When ZrSi2 [Cmcm] (0.2 at.% excess Zr) is calculated with RPBE + dilute-defect thermodynamics (remark: the same calculation in r2SCAN missed its lab check on diffusion in compounds; a lower path may exist), the effective activation energy for Zr vacancy-mediated diffusion along the a axis at 300 °C (formation + migration) is 7.85 eV, the effective activation energy for diffusion along a via the Si antisite-vacancy pair at 300 °C (formation + migration) is 10.50 eV, the effective activation energy for diffusion along a via the Zr antisite-vacancy pair at 300 °C (formation + migration) is 1.97 eV, the Q_eff for a-axis diffusion via divacancies at 300 °C, E_f + E_m is 5.37 eV and the Q_eff (E_f + E_m) for diffusion via Zr interstitials, ∥ a, 300 °C is 4.42 eV.

When zirconium monosilicide (ZrSi) [Cmcm, orthorhombic] (0.2 at.% excess Zr) is calculated with RPBE + dilute-defect thermodynamics (remark: the same calculation in r2SCAN missed its lab check on diffusion in compounds; a lower path may exist), the effective activation energy for Zr vacancy-mediated diffusion along the a axis at 300 °C (formation + migration) is 7.07 eV, the effective activation energy for diffusion along a via the Si antisite-vacancy pair at 300 °C (formation + migration) is 12.79 eV and the Q_eff (E_f + E_m) for diffusion via Zr interstitials, ∥ a, 300 °C is 7.34 eV.